DFT (PBEsol) predicts that Co4Al3Si (space group P4/mmm) (pressure: 10 GPa) has a relative volume change of -4.405 %.
MACE-MPA-0 (machine-learned potential) gives Sb3InTe6 (space group R-3m) (R-3m site ordering, fraction of unlike pairs = 17%) (remark: doubtful: it includes the strain energy of another functional's geometry) a total energy with respect to the R3m-ordered phase of -0.212 meV/atom.